{"formula": "SrIrRh2Ga4", "sg": "R-3m, No. 166", "case": "neutral Ir-on-Ga antisite (IrGa) (13-fold site), 32-atom supercell, elemental reference states", "xc": "r2SCAN+D3(BJ)+SOC", "remark": "doubtful: it includes the strain energy of another functional's geometry", "energy of formation [eV]": 2.17}
{"formula": "BaCo2Ga9", "sg": "P6/mmm", "case": "neutral Ga-on-Co antisite, 24-atom cell, from the pure elements", "xc": "SevenNet-l3i5 (machine-learned potential)", "energy of formation [eV]": 1.94}
{"formula": "CoAu2Cu3Sn6", "sg": "P3m1", "case": "neutral Cu vacancy (next to 1 Au, 1 Cu and 6 Sn), 36-atom cell, from the pure elements", "xc": "DFT-LDA", "remark": "doubtful: it includes the strain energy of another functional's geometry", "energy of formation [eV]": 0.51}
{"formula": "In5AlN6", "sg": "P3m1, No. 156", "case": "neutral Al-on-In antisite (AlIn) (site 4 of 5), 36-atom supercell, elemental reference states", "xc": "WC", "remark": "doubtful: it includes the strain energy of another functional's geometry", "energy of formation [eV]": -2.65}
{"formula": "Mg3In2SnO8", "sg": "Cm, No. 8", "case": "neutral Mg-on-In antisite (MgIn) (site 1 of 2), 28-atom supercell, elemental reference states", "xc": "GGA-PBEsol", "energy of formation [eV]": 0.04}
{"formula": "ordered MoS1.5Te0.5", "sg": "P2/m, No. 10", "case": "neutral S vacancy defect (VS) (site 3 of 3), 24-atom supercell, elemental reference states", "xc": "DFT-LDA", "remark": "doubtful: it includes the strain energy of another functional's geometry", "energy of formation [eV]": 3.52}
{"formula": "W3GaAl3Ge2", "sg": "C2", "case": "neutral Al vacancy (next to 3 Ga, 2 Ge and 5 W), 27-atom cell, from the pure elements", "xc": "HSE06 hybrid DFT", "remark": "doubtful: it includes the strain energy of another functional's geometry", "energy of formation [eV]": 3.08}
{"formula": "MgZn2WO6", "sg": "R3, No. 146", "case": "neutral interstitial H atom (H_i), 40-atom supercell, elemental reference states", "xc": "HSE06 hybrid DFT", "remark": "doubtful: it includes the strain energy of another functional's geometry", "energy of formation [eV]": 0.69}
{"formula": "TaSn2SSe5", "sg": "Cm, No. 8", "case": "neutral Se vacancy defect (VSe) (site 3 of 5), 27-atom supercell, elemental reference states", "xc": "r2SCAN+D3(BJ)", "energy of formation [eV]": 1.63}
{"formula": "Y3NiIn3Si2", "sg": "P31m, No. 157", "case": "neutral Y-on-In antisite (YIn), 27-atom supercell, elemental reference states", "xc": "r2SCAN+SOC", "remark": "doubtful: it includes the strain energy of another functional's geometry", "energy of formation [eV]": 0.13}
{"formula": "Ti2Rh", "sg": "Cmcm, No. 63", "case": "neutral Ti vacancy defect (VTi) (next to 6 Rh and 8 Ti), 36-atom supercell, Ti-rich conditions", "xc": "PET-OMat-S (machine-learned potential)", "energy of formation [eV]": 2.17}
{"formula": "KSb4F13", "sg": "I-4, No. 82", "case": "neutral F vacancy defect (VF) (site 4 of 4), 36-atom supercell, elemental reference states", "xc": "DFT-LDA", "remark": "doubtful: it includes the strain energy of another functional's geometry", "energy of formation [eV]": 4.53}
{"formula": "Nb2TiSiC4", "sg": "P3m1, No. 156", "case": "neutral Nb vacancy defect (VNb) (site 1 of 2), 32-atom supercell, elemental reference states", "xc": "AM05", "remark": "doubtful: it includes the strain energy of another functional's geometry", "energy of formation [eV]": 4.16}
{"formula": "SrAu2Ga2", "sg": "P4/nmm, No. 129", "case": "neutral interstitial C atom (C_i), 30-atom supercell, elemental reference states", "xc": "GGA-PBEsol", "energy of formation [eV]": 2.80}
{"formula": "CuInHf2O6", "sg": "R3, No. 146", "case": "neutral Cu vacancy defect (VCu), 70-atom supercell, elemental reference states", "xc": "rVV10", "energy of formation [eV]": -0.34}
{"formula": "Y4Ag2InGa", "sg": "R-3m, No. 166", "case": "neutral Ga-on-Y antisite (GaY) (14-fold site), 32-atom supercell, elemental reference states", "xc": "PET-OMAD-S (machine-learned potential)", "energy of formation [eV]": 0.72}